## W4Ni3 in Cm, (010) surface, 6.6 Å film
r2SCAN+rVV10 results
remark: doubtful: the cell's symmetry or starting geometry may have kept it from a lower structure
density of states within about 0.2 eV of the Fermi level: 1.090 states/eV per atom

## Ag2 Ca4 Sr1 in P21/m, monoclinic, neutral vacancy on the Ca sublattice (3-fold site), 28-atom simulation cell, with respect to the elemental phases
MACE-MPA-0 (machine-learned potential) results
defect formation energy: 1.18 eV

## Ga3 Pd1 Sr2 (11-20) in P-6m2, hexagonal, t_film = 6.5 Å
PET-MAD-S 1.6 (machine-learned potential) results
surface energy: 0.99 J/m²

## Cd1 Te2 Zn1 in R3m, rhombohedral, Al incorporated on the Zn sublattice, in-plane biaxial strain of -3%, (0001) orientation (pseudocubic {111}), 1-in-7 substitution
PBEsol results
calculated widest gap near the Fermi level: 0.520 eV
calculated gap between filled and empty levels: 0.000 eV

## Cd1 Hg1 S2 (110) in I-42d, tetragonal, t_film = 6.2 Å
PBEsol results
surface energy: 0.37 J/m²

## Ca1 Pd2 Sn1, (100) slab, ~8 Å thick, indexed on the ordered crystal's axes, outermost Sn replaced by Al
PBEsol results
density of states within about 0.2 eV of the Fermi level: 0.471 states/eV per atom

## Al4 Ga1 N5 (110) in I4/m, tetragonal, t_film = 18.3 Å
HSE06 results
surface energy: 2.31 J/m²

## H2 O5 V2 in C2/m, monoclinic
GAM results
remark: doubtful: it includes the strain energy of another functional's geometry
energy of formation: -1.56 eV per atom